Computed values

formula & space group & functional & remark & E$_{mix}$ (ref. SiS and GeS, both Imma) [meV/atom] \\
\hline
monoclinic ordered Si$_{0.75}$Ge$_{0.25}$S & C2, No. 5 & r²SCAN+D3(BJ) & doubtful: the cell and its end members may not have kept one structure & 0.694 \\
SiGe3S4 & C2 & LDA & doubtful: it includes the strain energy of another functional's geometry & 0.999 \\
monoclinic ordered Si$_{0.5}$Ge$_{0.5}$S & C2, No. 5 & RPA@r²SCAN & - & -10.24 \\